Simulation summary

Formula  Symmetry  System  lab value  Theory  Remark  Result
hexagonal B₂Mg  -  iron replacing magnesium (FeMg), 1 in 8  -  DFT (r2SCAN)  doubtful: it includes the strain energy of another functional's geometry  substitution energy 0.86 eV
Ge₂NiPt(0 1 0) slab  #26  11.9 Å film  -  DFT (PBEsol)  -  work function 4.77 eV
ordered Mg₀.₇₅Cd₀.₂₅(1 1 1) slab  #221  10.0 Å film  -  DFT-LDA  -  density of states within about 0.2 eV of the Fermi level 0.462 states/eV per atom
FeCoPtNi  Pmm2  -  -  DFT (PBEsol)  -  lattice constant a 2.611 Å; lattice constant b 3.506 Å; lattice constant c 5.216 Å; density 12.82 g/cm³; mean distance to the nearest neighbour 2.499 Å; shortest distance between two atoms 2.461 Å
Al4HfZrC5  R3m  -  -  PET-MAD-S 1.6 (machine-learned potential)  -  bulk modulus 177 GPa
GeNiPtSi  #99  -  -  DFT (PBE)  -  lattice constant a 3.371 Å; lattice constant c 4.999 Å; density 10.36 g/cm³; mean distance to the nearest neighbour 2.459 Å; shortest distance between two atoms 2.434 Å
FeCo2Pd2  C2/m  -  -  EAM (force field)  without LO-TO splitting  highest zone-center phonon 256 cm⁻¹
Sc4AlN5  R-3m  -  -  HSEsol  -  calculated band gap 0.92 eV
Ga₂In₂K  #139  neutral potassium on the indium site (KIn), 25-atom cell  -  DFT (r2SCAN)  -  mean outward shift of the defect site's first shell of neighbours 0.252 Å; largest shift of a host atom 0.305 Å
ordered Mg₀.₇₅Zn₀.₂₅F₂  #71  -  -  DFT (PBEsol)  -  mean electronic relative permittivity 2.165; long-wavelength refractive index (mean over directions) 1.471
ordered Sc₀.₂₅In₀.₅Al₀.₂₅N(0 1 0) slab  #8  5.1 Å film  -  PET-OMAD-S+D3(BJ) (machine-learned potential)  -  surface energy 1.97 J/m²
InP  -  -  formation enthalpy = -85 kJ/mol (cubic)  SevenNet-0+D3(BJ) (machine-learned potential)  -  formation energy -0.17 eV per atom
Si4Ge3Sn  P3m1  -  -  DFT (r2SCAN)  -  density of states within about 0.4 eV of the Fermi level 0.062 states/eV per atom
GeTiO3  -  Al substituting for Ge in a sheet, 1 in 6  -  HSE03  -  calculated widest gap near the Fermi level 2.135 eV; calculated gap between filled and empty levels 0.082 eV; net spin moment of the cell 1 μB; largest spin moment on one atom 0.154 μB
claudetite (As2O3)  P21/c  -  band gap = 4.0 eV (monoclinic)  HSE06@PBE  -  calculated band gap 4.99 eV
MgSnN2  P3m1  -  -  PET-OMAD-S (machine-learned potential)  -  volume 14.0 Å³ per atom
O₂SZn₃  #36  -  -  HSE06@PBE  -  calculated band gap 2.66 eV
ordered Ga₀.₅Al₀.₅N(112̄0) slab  #156  4.8 Å film  -  HSE06@PBE  -  electron affinity 3.59 eV
O₄SrW  #15  molybdenum replacing tungsten (MoW), 1 in 4  -  DFT-LDA  -  calculated widest gap near the Fermi level 3.906 eV; calculated gap between filled and empty levels 3.906 eV
Mo₂O₅S₃VW  #8  -  -  PBE+D3(BJ)  doubtful  density of states within about 0.4 eV of the Fermi level 0.190 states/eV per atom
Si₄VW(0 1 0) slab  #65  15.6 Å film  -  MACE-MPA-0 (machine-learned potential)  -  surface energy 1.88 J/m²
K₂S₂Se  #9  phosphorus replacing selenium (PSe), 1 in 6  -  DFT (r2SCAN)  -  lattice constant a 7.426 Å; lattice constant b 10.03 Å; lattice constant c 7.534 Å; mean distance from the doped site to its 2 nearest neighbours 2.088 Å; change in volume per atom 0.267 %
CoRuTa₂(1 1 0) slab  #123  8.5 Å film  -  DFT (PBEsol)  -  work function 4.51 eV
beta-N₄Si₃(0001) slab  -  5.9 Å film  N4Si3 (phase not stated): mean surface energy = 1.8 J/m² (powder, clean, not oxidised)  DFT (PBEsol)  doubtful: it includes the strain energy of another functional's geometry  surface energy 2.77 J/m²